| compound | case | functional | remark | Zn 1s binding energy shift in the initial-state approximation, relative to the Zn mean in the pristine film [eV] | defect-induced initial-state shift in the Zn 1s binding energy of the same atom [eV] |
|---|---|---|---|---|---|
| a-InGaZnO (In:Ga:Zn = 1:1:4) | Zn atom (neighbours O at 1.89, 1.91 and 1.92 Å; nearest metal Zn at 2.85 Å; 2.32 Å from the defect) at an O vacancy (charge +2; the missing O was bonded to 1 In, 1 Ga and 1 Zn; nearest metals In at 2.2 Å, Zn at 2.3 Å, Ga at 2.8 Å, Zn at 3.1 Å and Zn at 3.4 Å) | r²SCAN | not checked against measurements; a learned potential made the glass; without the cell's charged background, about 0.2 eV higher per unit of positive charge; with the core hole its sign may differ | 0.93 | 0.85 |